DFT results

Formula, Symmetry, System, Theory, Remark, PCE under a 450 nm laser [%], V_oc under 450 nm laser irradiation [V], Short-circuit current per unit incident power under 450 nm laser illumination [mA/W], PV cell fill factor under monochromatic laser light at 450 nm [%]
TeS7, P21/c, "light: 450, lifetime: 1, gap: HSE06, bands: semilocal, shift: -0.08", "a photovoltaic cell's simulation (drift-diffusion from r2SCAN+rVV10 and HSE06, with an input set by hand)", with an input set by hand, 49.7, 1.85, 318, 84